* Ni<sub>3</sub>InSnSe<sub>2</sub> in R-3m, No. 166, neutral Sn<sub>Ni</sub> defect, 28-atom supercell: optB88-vdW density of states within about 0.4 eV of the Fermi energy 0.527 states/eV per atom
* Au13Cu2 in P-1, Zn substituting for Au (site 6 of 7), 1 in 26: HSE density of states within about 0.4 eV of the Fermi energy 0.224 states/eV per atom